Simulation summary

Fe2Ru3Ga (P-3m1) was studied in r2SCAN, where its largest atomic moment equals 3.12 μB, its magnetisation equals 0.00 T, its size of the spin polarisation at Fermi level equals 0.00 % and its lead of parallel spins over the best other order equals -59 meV per magnetic atom.
Fe2Ga3Al5 (P21) was studied in r2SCAN, where its largest atomic moment equals 0.89 μB, its magnetisation equals 0.00 T, its size of the spin polarisation at Fermi level equals 0.00 % and its lead of parallel spins over the best other order equals -7 meV per magnetic atom.
In2Ge3N4 (C2/m) was studied in r2SCAN, where its volume equals 15.3 Å³/atom.
Within r2SCAN, FeRh3PdAl5 (P4mm) is found to have a density of 7.66 g/cm³, a cohesive energy of 5.22 eV/atom and a states at Fermi level of 0.248 per eV per atom.
Within r²SCAN+rVV10, NdAlBi2 (P6/mmm) is found to have a volume of 28.7 Å³/atom.
BaSr3Bi2Fe2O12 (P1) was studied in r²SCAN+U, where its shear modulus equals 67 GPa and its Young's modulus equals 175 GPa.
Within r2SCAN, ZrTi3Cr2Mn6(10-10) surface (P3m1) is found to have a surface energy of 2.00 J/m2.
Mg2TaO4 (Imm2) (spin-restricted) was studied in r2SCAN, where its formation energy equals -2.91 eV/atom.
TiSnO2 (R-3m) was studied in r²SCAN+U+rVV10 (remark: the magnetic order is undecided), where its largest atomic moment equals 0.65 μB, its magnetisation equals 0.00 T, its size of the spin polarisation at Fermi level equals 0.00 % and its lead of parallel spins over the best other order equals -2 meV per magnetic atom.
Within r2SCAN, SrLaCuN2 (P4/nmm) is found to have a formation energy of -0.94 eV/atom.
K2LiSb3O9 (P-3) was studied in r2SCAN, where its magnetic moment equals 0.00 μB/atom.
PmTaBr8 (P-1) was studied in r2SCAN, where its formation energy equals -1.51 eV/atom.
Co8(AsPO7)(P2O7)3 (P1) was studied in r²SCAN+U, where its lead of parallel spins over the best other order equals -2 meV per magnetic atom.
GeSeS (Pmmn) was studied in r²SCAN+rVV10, where its formation energy equals -0.31 eV/atom.
Within r²SCAN+rVV10, ScTaO3S (P-1) is found to have an energy above competing phases of 59 meV/atom.
Fe3O4 (Imma) was studied in r²SCAN+U, where its formation energy equals -1.65 eV/atom. Measurements on Fe3O4 (magnetite, Fd-3m) find a formation enthalpy of -1118 kJ/mol (298 K).
Within HSE06+D3, VSe2 (Pa-3) is found to have a magnetic moment of 1.00 μB/atom.
InAl3As4 (P-43m) was studied in HSE06, with r²SCAN's spin-orbit correction, where its calculated band gap in the cell equals 2.07 eV.
Fe5Co2Al7 (P2/m) was studied in r2SCAN, where its largest atomic moment equals 2.02 μB, its magnetisation equals 0.00 T and its size of the spin polarisation at Fermi level equals 0.00 %.
Within r²SCAN+rVV10, SnNbO3 (Ima2) is found to have a density of 5.75 g/cm³, an energy above competing phases of 128 meV/atom, a cohesive energy of 6.00 eV/atom and a states at Fermi level of 0.29 per eV per atom.
Within r²SCAN+rVV10, VO(AsO4) (P4/n) is found to have a magnetic moment of 0.00 μB/atom.
YCoC (P42/mmc) was studied in r2SCAN, where its density equals 5.79 g/cm³, its energy above competing phases equals -42 meV/atom, its cohesive energy equals 5.86 eV/atom and its states at Fermi level equals 0.33 per eV per atom.
SrFeAsO (P4/nmm) was studied in r2SCAN, where its density equals 4.70 g/cm³, its energy above competing phases equals 207 meV/atom, its cohesive energy equals 4.38 eV/atom and its states at Fermi level equals 0.50 per eV per atom.
Fe2CoCu (P4/mmm) (double counting: fixed, bands: pbesol, kelvin: 600) was studied in PBEsol+DMFT at 600 K with a fixed double counting, where its magnetic ions' share of the states at the poorer edge of the gap by DMFT, taken as 0 if there is no gap or a wide band sets it equals 0.00 % and its mean lasting moment of the Fe atoms by DMFT equals 2.31 μB.